Computed values

HSE06 hybrid DFT gives ordered Mg2Cd0.5Zn0.5N2 (R-3m) a theoretical band gap of 2.2 eV.
GW (G₀W₀@r2SCAN) predicts that GaOF (Pmmn) has a theoretical band gap of 6.2 eV.
DFT (PBE) gives strontium aluminum telluride (SrAl2Te4) (P4/nbm) a theoretical band gap of 1.4 eV.
HSE06 hybrid DFT gives BaSrCaWO6 (Cm) a theoretical band gap of 4.5 eV.
r2SCAN+rVV10 predicts that potassium iridium arsenide (KIr2As2) (I4/mmm) has a theoretical band gap of 0.0 eV.
GW (G₀W₀@r2SCAN) gives Lu2MgB4O10 (P21/c) a theoretical band gap of 8.3 eV.
HSE06 hybrid DFT gives intermetallic Sc2PtHgSn2 (R3m) a theoretical band gap of 0.5 eV.
HSE06 hybrid DFT gives cesium silver oxide (Cs2AgO) (C2/m) a theoretical band gap of 1.6 eV.
HSE06 hybrid DFT predicts that alpha-beryllium sulfate has a theoretical band gap of 9.1 eV.
r2SCAN meta-GGA predicts that Rb2K4Kr3Te3 (I4/mmm) has a theoretical band gap of 2.9 eV.
HSE06 hybrid DFT gives lithium aluminum disulfide (LiAlS2) (P41212) a theoretical band gap of 4.8 eV.
In the lab, K2Ag2GeSe4 (orthorhombic) shows a band gap of 2.0 eV. HSE06 hybrid DFT gives K2Ag2GeSe4 (P2/c) a theoretical band gap of 2.0 eV.
HSE06 hybrid DFT gives copper niobium telluride (CuNbTe2) (P63mc) a theoretical band gap of 0.2 eV.
r2SCAN+U gives potassium chromium oxide (KCr3O8) (C2/m) a theoretical band gap of 1.9 eV.
HSE06 hybrid DFT predicts that rhombohedral holmium oxyfluoride (remark: 4f levels left out) has a theoretical band gap of 6.8 eV.
HSE06 hybrid DFT gives TlBaInThTe5 (Cmc21) a theoretical band gap of 1.5 eV.
evGW0 predicts that ordered Cs0.25Rb0.5K0.25Cl (I4/mmm) has a theoretical band gap of 8.5 eV.
HSE06 hybrid DFT predicts that potassium strontium cadmium antimonide (K2SrCdSb2) (Pmc21) has a theoretical band gap of 0.9 eV.
HSE06 hybrid DFT gives zinc chromium fluoride (ZnCr2F6) (P21/c) a theoretical band gap of 3.4 eV.
HSE06 hybrid DFT gives Tl3CdSbO5 (P-1) a theoretical band gap of 2.1 eV.
HSE06 hybrid DFT gives TaReTe4 (Pc) a theoretical band gap of 1.1 eV.
DFT (PBE) predicts that AgV3O7 (C2) has a theoretical band gap of 0.0 eV.
r2SCAN meta-GGA predicts that rhenium tetrafluoride (ReF4) (Cmce) has a theoretical band gap of 1.6 eV.
DFT (PBE) gives SrPS3 (P21/c) a theoretical band gap of 3.1 eV.
r2SCAN+rVV10 predicts that CsInBr4 (Cmc21) has a theoretical band gap of 2.4 eV.
HSE06 hybrid DFT predicts that MnPd3O4 (Cmmm) has a theoretical band gap of 1.4 eV.
HSEsol gives cesium platinum sulfide (CsPt2S3) (R-3m) a theoretical band gap of 2.2 eV.
r2SCANh predicts that Lu2SeF4 (P42/mnm) has a theoretical band gap of 4.3 eV.
r2SCAN meta-GGA gives NaLiSiH6 (P-31c) a theoretical band gap of 2.9 eV.
DFT (PBE) predicts that strontium selenogallate (SrGa2Se4) (P4/nbm) has a theoretical band gap of 1.6 eV.
HSE06 hybrid DFT gives rhombohedral yttrium oxychloride a theoretical band gap of 5.8 eV.
GW (G₀W₀@r2SCAN) predicts that SnP2Se6 (R3) has a theoretical band gap of 1.5 eV.